Relaxed structures from a DFT study of S at the coincidence interface of Mo(110) with N-terminated wurtzite AlN(000-1)

They can include metastable forms and reference structures, such as a clean host or a free molecule. Learned potentials proposed many of the starting structures, and made any amorphous part.

A slab (Al40Mo71N40S, net moment 2.3 μB), relaxed in r2SCAN with the first 32 atoms held:
152
Lattice="-2.7286 7.7175 0 -10.9142 0 0 0 0 34.56" pbc="T T F"
N -8.164 2.907 13.831
N -2.707 2.907 13.831
N -10.884 4.419 13.782
N -5.427 4.419 13.782
N -8.126 5.993 13.817
N -2.669 5.993 13.817
N -10.852 7.528 13.809
N -5.396 7.528 13.809
N -10.875 1.337 13.861
N -5.418 1.337 13.861
Al -9.093 4.477 14.441
Al -3.636 4.477 14.441
Al -11.752 5.965 14.443
Al -6.295 5.965 14.443
Al -9.059 1.349 14.467
Al -3.602 1.349 14.467
Al -11.819 2.879 14.457
Al -6.362 2.879 14.457
Al -9.062 7.506 14.5
Al -3.604 7.506 14.5
Mo -10.664 1.088 16.959
Mo -5.207 1.088 16.959
Mo -9.786 6.134 17.048
Mo -4.329 6.134 17.048
Mo -7.94 1.014 17.072
Mo -2.483 1.014 17.072
Mo -8.805 3.602 17.067
Mo -3.348 3.602 17.067
Mo -11.526 3.683 17.09
Mo -6.069 3.683 17.09
Mo -12.526 6.201 17.091
Mo -7.07 6.201 17.091
S -4.531 2.901 5.525
N -3.793 4.183 6.341
N -3.791 1.623 6.351
N -6.067 2.91 6.389
N -11.796 2.873 6.544
N -11.824 5.93 6.527
N -6.373 6.034 6.521
N -3.645 7.521 6.466
N -9.038 1.331 6.565
N -9.029 4.422 6.583
N -9.098 7.523 6.551
Al -2.688 6.039 6.83
Al -5.408 7.513 6.835
Al -10.924 1.331 6.897
Al -8.059 2.875 6.862
Al -10.911 4.401 6.925
Al -8.136 6.047 6.934
Al -10.86 7.429 6.927
Al -5.496 1.225 7.125
Al -2.562 2.907 7.098
Al -5.5 4.605 7.105
N -8.084 2.885 8.801
N -2.734 5.926 8.802
N -5.448 7.602 8.825
N -10.837 1.337 8.875
N -10.841 4.426 8.9
N -8.154 5.97 8.91
N -10.897 7.521 8.897
N -5.415 1.355 8.971
N -2.692 2.902 8.953
N -5.42 4.456 8.957
Al -3.617 7.52 9.332
Al -9.057 1.344 9.413
Al -11.759 2.876 9.41
Al -9.049 4.431 9.417
Al -11.819 5.962 9.359
Al -6.355 6.041 9.407
Al -9.097 7.497 9.427
Al -3.609 1.365 9.498
Al -6.328 2.901 9.489
Al -3.612 4.444 9.482
N -9.069 1.362 11.347
N -9.062 4.429 11.343
N -11.812 5.978 11.316
N -6.339 6.005 11.338
N -3.613 7.52 11.3
N -3.62 1.357 11.394
N -11.802 2.876 11.351
N -6.357 2.888 11.382
N -3.616 4.446 11.375
N -9.077 7.521 11.353
Al -10.879 1.335 11.887
Al -5.431 1.335 11.922
Al -8.165 2.897 11.926
Al -2.69 2.904 11.914
Al -10.885 4.432 11.865
Al -5.433 4.449 11.888
Al -8.144 5.986 11.889
Al -2.687 5.997 11.894
Al -10.88 7.518 11.882
Al -5.401 7.53 11.9
Mo -9.751 2.329 19.236
Mo -7.003 2.325 19.226
Mo -4.295 2.328 19.232
Mo -1.55 2.327 19.226
Mo -7.938 4.905 19.244
Mo -2.481 4.907 19.245
Mo -11.584 7.487 19.215
Mo -8.842 7.492 19.231
Mo -6.127 7.487 19.218
Mo -3.384 7.494 19.23
Mo -10.65 4.918 19.255
Mo -5.193 4.919 19.257
Mo -7.925 1.046 21.466
Mo -10.661 1.051 21.459
Mo -5.2 1.051 21.468
Mo -2.475 1.053 21.46
Mo -11.574 3.628 21.471
Mo -8.835 3.615 21.462
Mo -6.11 3.621 21.466
Mo -3.382 3.615 21.471
Mo -12.482 6.201 21.459
Mo -9.751 6.197 21.455
Mo -7.029 6.201 21.472
Mo -4.292 6.196 21.467
Mo -9.749 2.338 23.683
Mo -7.021 2.338 23.696
Mo -4.291 2.337 23.711
Mo -1.565 2.332 23.696
Mo -10.659 4.91 23.684
Mo -7.93 4.915 23.698
Mo -5.205 4.905 23.695
Mo -2.479 4.899 23.712
Mo -11.57 7.479 23.681
Mo -8.837 7.495 23.712
Mo -6.108 7.484 23.692
Mo -3.387 7.48 23.696
Mo -10.659 1.047 25.917
Mo -7.946 1.059 25.941
Mo -2.497 1.067 25.946
Mo -11.555 3.615 25.939
Mo -8.842 3.625 25.918
Mo -6.09 3.607 25.945
Mo -12.484 6.186 25.94
Mo -9.746 6.204 25.941
Mo -7.011 6.192 25.916
Mo -4.304 6.198 25.917
Mo -5.191 1.048 25.95
Mo -3.395 3.623 25.953
Mo -7.081 2.305 28.013
Mo -1.504 2.365 28.015
Mo -2.457 4.957 28.007
Mo -8.857 7.432 28.007
Mo -9.752 2.339 28.069
Mo -10.622 4.907 28.052
Mo -7.925 4.866 28.056
Mo -5.266 5.006 28.054
Mo -6.048 7.384 28.055
Mo -11.608 7.483 28.052
Mo -3.39 7.524 28.055

A slab (Al40Mo71N40S, net moment 6.3 μB), relaxed in r2SCAN with the first 32 atoms held:
152
Lattice="-2.7286 7.7175 0 -10.9142 0 0 0 0 34.56" pbc="T T F"
N -8.164 2.907 13.831
N -2.707 2.907 13.831
N -10.884 4.419 13.782
N -5.427 4.419 13.782
N -8.126 5.993 13.817
N -2.669 5.993 13.817
N -10.852 7.528 13.809
N -5.396 7.528 13.809
N -10.875 1.337 13.861
N -5.418 1.337 13.861
Al -9.093 4.477 14.441
Al -3.636 4.477 14.441
Al -11.752 5.965 14.443
Al -6.295 5.965 14.443
Al -9.059 1.349 14.467
Al -3.602 1.349 14.467
Al -11.819 2.879 14.457
Al -6.362 2.879 14.457
Al -9.062 7.506 14.5
Al -3.604 7.506 14.5
Mo -10.664 1.088 16.959
Mo -5.207 1.088 16.959
Mo -9.786 6.134 17.048
Mo -4.329 6.134 17.048
Mo -7.94 1.014 17.072
Mo -2.483 1.014 17.072
Mo -8.805 3.602 17.067
Mo -3.348 3.602 17.067
Mo -11.526 3.683 17.09
Mo -6.069 3.683 17.09
Mo -12.526 6.201 17.091
Mo -7.07 6.201 17.091
N -11.808 2.896 6.503
N -6.351 2.896 6.503
N -9.079 7.529 6.499
N -3.622 7.528 6.5
N -9.083 1.353 6.619
N -3.626 1.353 6.619
N -9.078 4.442 6.627
N -3.621 4.442 6.627
N -11.805 5.981 6.627
N -6.348 5.981 6.627
Al -10.947 1.353 6.898
Al -5.49 1.353 6.898
Al -8.089 2.896 6.956
Al -2.632 2.896 6.956
Al -10.915 4.376 6.964
Al -5.458 4.376 6.964
Al -8.186 6.047 6.955
Al -2.729 6.047 6.956
Al -10.816 7.528 6.953
Al -5.359 7.528 6.953
N -10.861 1.353 8.888
N -5.403 1.353 8.888
N -8.158 2.893 8.901
N -2.701 2.893 8.902
N -10.865 4.452 8.907
N -5.407 4.452 8.907
N -8.134 5.968 8.897
N -2.677 5.968 8.897
N -10.886 7.531 8.899
N -5.428 7.531 8.899
Al -9.081 1.353 9.441
Al -3.624 1.353 9.441
Al -11.793 2.887 9.399
Al -6.336 2.887 9.399
Al -9.064 4.439 9.443
Al -3.607 4.439 9.443
Al -11.794 5.987 9.441
Al -6.337 5.987 9.441
Al -9.06 7.531 9.394
Al -3.603 7.531 9.394
N -11.809 2.884 11.345
N -6.352 2.884 11.345
N -9.069 7.527 11.333
N -3.612 7.527 11.333
N -9.077 1.354 11.368
N -3.62 1.354 11.368
N -9.072 4.445 11.358
N -3.615 4.445 11.358
N -11.799 5.987 11.354
N -6.342 5.987 11.354
Al -10.883 1.344 11.902
Al -5.426 1.344 11.902
Al -8.156 2.9 11.903
Al -2.699 2.9 11.903
Al -10.887 4.431 11.88
Al -5.429 4.43 11.88
Al -8.147 5.992 11.896
Al -2.69 5.992 11.896
Al -10.867 7.529 11.895
Al -5.41 7.529 11.895
Mo -9.753 2.329 19.234
Mo -7.006 2.321 19.227
Mo -4.297 2.327 19.23
Mo -1.55 2.325 19.227
Mo -7.938 4.904 19.246
Mo -2.483 4.905 19.244
Mo -11.586 7.485 19.214
Mo -8.841 7.491 19.229
Mo -6.127 7.486 19.217
Mo -3.387 7.492 19.229
Mo -10.65 4.917 19.254
Mo -5.195 4.915 19.256
Mo -10.659 1.049 21.46
Mo -7.923 1.05 21.463
Mo -5.199 1.05 21.467
Mo -2.477 1.051 21.458
Mo -11.576 3.626 21.471
Mo -8.835 3.616 21.463
Mo -6.109 3.623 21.466
Mo -3.382 3.615 21.471
Mo -12.481 6.202 21.46
Mo -9.754 6.197 21.457
Mo -7.031 6.2 21.471
Mo -4.291 6.197 21.466
Mo -9.752 2.337 23.688
Mo -7.027 2.334 23.693
Mo -4.295 2.332 23.705
Mo -1.56 2.329 23.691
Mo -10.656 4.903 23.684
Mo -7.93 4.91 23.701
Mo -5.211 4.906 23.692
Mo -2.485 4.895 23.711
Mo -11.576 7.473 23.69
Mo -8.835 7.491 23.714
Mo -6.107 7.479 23.693
Mo -3.397 7.483 23.694
Mo -5.2 1.037 25.945
Mo -10.669 1.056 25.934
Mo -7.935 1.066 25.943
Mo -8.842 3.617 25.931
Mo -6.084 3.604 25.941
Mo -3.377 3.64 25.901
Mo -12.463 6.223 25.9
Mo -9.745 6.198 25.942
Mo -7.007 6.189 25.936
Mo -4.293 6.196 25.941
Mo -2.505 1.069 25.951
Mo -11.571 3.627 25.953
Mo -7.067 2.315 28.038
Mo -10.655 4.885 28.043
Mo -7.904 4.852 28.05
Mo -8.87 7.416 28.01
Mo -6.105 7.415 28.049
Mo -11.615 7.471 28.04
Mo -3.406 7.51 28.046
Mo -9.741 2.317 28.067
Mo -1.639 2.328 28.067
Mo -5.22 4.887 28.06
Mo -2.439 4.976 28.053
S -3.621 3.292 29.265

A slab (Al40Mo72N40S, net moment 6.3 μB), relaxed in r2SCAN with the first 32 atoms held:
153
Lattice="-2.7286 7.7175 0 -10.9142 0 0 0 0 34.56" pbc="T T F"
N -8.164 2.907 13.831
N -2.707 2.907 13.831
N -10.884 4.419 13.782
N -5.427 4.419 13.782
N -8.126 5.993 13.817
N -2.669 5.993 13.817
N -10.852 7.528 13.809
N -5.396 7.528 13.809
N -10.875 1.337 13.861
N -5.418 1.337 13.861
Al -9.093 4.477 14.441
Al -3.636 4.477 14.441
Al -11.752 5.965 14.443
Al -6.295 5.965 14.443
Al -9.059 1.349 14.467
Al -3.602 1.349 14.467
Al -11.819 2.879 14.457
Al -6.362 2.879 14.457
Al -9.062 7.506 14.5
Al -3.604 7.506 14.5
Mo -10.664 1.088 16.959
Mo -5.207 1.088 16.959
Mo -9.786 6.134 17.048
Mo -4.329 6.134 17.048
Mo -7.94 1.014 17.072
Mo -2.483 1.014 17.072
Mo -8.805 3.602 17.067
Mo -3.348 3.602 17.067
Mo -11.526 3.683 17.09
Mo -6.069 3.683 17.09
Mo -12.526 6.201 17.091
Mo -7.07 6.201 17.091
S -6.128 2.401 4.814
N -6.343 2.877 6.412
N -9.075 4.445 6.49
N -3.627 4.437 6.505
N -3.622 7.524 6.527
N -9.082 7.553 6.535
N -9.073 1.362 6.593
N -3.63 1.362 6.57
N -11.807 2.896 6.622
N -11.81 5.985 6.625
N -6.358 5.979 6.618
Al -2.744 2.928 6.93
Al -8.22 5.979 6.903
Al -2.76 5.972 6.914
Al -5.387 7.56 6.933
Al -10.898 1.299 6.954
Al -5.39 1.28 7.02
Al -8.209 2.953 6.955
Al -10.814 4.439 6.954
Al -5.355 4.449 6.965
Al -10.841 7.544 6.96
N -10.862 1.369 8.897
N -5.418 1.367 8.921
N -8.122 2.885 8.881
N -2.676 2.883 8.897
N -10.885 4.438 8.902
N -5.442 4.422 8.884
N -8.136 5.994 8.884
N -2.677 5.982 8.891
N -10.883 7.525 8.902
N -5.425 7.519 8.896
Al -9.064 1.356 9.438
Al -3.607 1.35 9.434
Al -11.8 2.893 9.442
Al -9.058 4.444 9.389
Al -3.607 4.437 9.389
Al -11.806 5.982 9.436
Al -6.347 5.982 9.429
Al -9.065 7.526 9.42
Al -3.606 7.525 9.393
Al -6.343 2.887 9.472
N -9.071 4.442 11.332
N -3.62 4.442 11.333
N -6.341 5.983 11.348
N -9.07 7.526 11.346
N -3.611 7.53 11.333
N -9.076 1.356 11.363
N -3.62 1.352 11.365
N -11.808 2.883 11.366
N -6.353 2.884 11.378
N -11.798 5.986 11.353
Al -10.882 1.341 11.908
Al -5.422 1.339 11.912
Al -8.164 2.905 11.908
Al -2.705 2.903 11.9
Al -10.881 4.434 11.878
Al -5.424 4.436 11.884
Al -8.146 5.986 11.891
Al -2.692 5.987 11.885
Al -10.87 7.527 11.897
Al -5.41 7.527 11.891
Mo -9.751 2.329 19.231
Mo -7.005 2.326 19.226
Mo -4.294 2.329 19.231
Mo -1.548 2.326 19.226
Mo -7.939 4.907 19.246
Mo -2.482 4.907 19.246
Mo -11.582 7.488 19.214
Mo -8.84 7.492 19.232
Mo -6.125 7.489 19.214
Mo -3.383 7.492 19.231
Mo -10.651 4.918 19.254
Mo -5.194 4.918 19.253
Mo -10.658 1.05 21.461
Mo -5.201 1.05 21.461
Mo -7.93 1.052 21.461
Mo -2.473 1.052 21.461
Mo -11.569 3.624 21.466
Mo -8.837 3.618 21.464
Mo -6.112 3.624 21.466
Mo -3.38 3.618 21.464
Mo -12.481 6.197 21.467
Mo -9.754 6.201 21.463
Mo -7.024 6.197 21.467
Mo -4.296 6.201 21.463
Mo -9.748 2.339 23.698
Mo -7.021 2.336 23.695
Mo -4.291 2.339 23.698
Mo -1.564 2.336 23.695
Mo -10.659 4.907 23.699
Mo -7.932 4.913 23.697
Mo -5.202 4.907 23.699
Mo -2.474 4.913 23.697
Mo -11.569 7.484 23.696
Mo -8.842 7.484 23.696
Mo -6.112 7.484 23.696
Mo -3.385 7.484 23.696
Mo -10.66 1.052 25.938
Mo -7.931 1.051 25.939
Mo -5.203 1.052 25.938
Mo -2.474 1.051 25.939
Mo -11.569 3.626 25.938
Mo -8.84 3.622 25.938
Mo -6.112 3.626 25.938
Mo -3.383 3.622 25.938
Mo -12.479 6.196 25.937
Mo -9.75 6.197 25.939
Mo -7.022 6.196 25.937
Mo -4.293 6.197 25.939
Mo -9.751 2.34 28.063
Mo -7.021 2.338 28.063
Mo -4.293 2.34 28.063
Mo -1.564 2.338 28.063
Mo -10.659 4.909 28.063
Mo -7.931 4.911 28.064
Mo -5.202 4.909 28.063
Mo -2.474 4.911 28.064
Mo -11.57 7.483 28.063
Mo -8.84 7.481 28.063
Mo -6.113 7.483 28.063
Mo -3.383 7.481 28.063
